Calculated properties

Crystal & Space group & System & Functional & Result \\
\hline
A15 Ti$_{3}$Pt & - & Ir$_{Pt}$ center, Ir doping level: 25% & PBEsol+DMFT & largest lasting moment of a d shell in the paramagnet 0.198 μB; largest instantaneous moment of a d shell 1.639 μB \\
Hf$_{2}$Ge (hafnium germanide) & I4/mcm, No. 140 & - & vdW-DF3-opt1 & density of states within about 0.4 eV of the Fermi level 0.449 states/eV per atom \\